Computed values

- rhombohedral Bi2Te3 [R-3m], interstitial P: DD-RSH-CAM nearest-neighbour P–Te distance, charge state +3 2.57 angstrom, nearest-neighbour P–Te distance, charge state -1 2.42 angstrom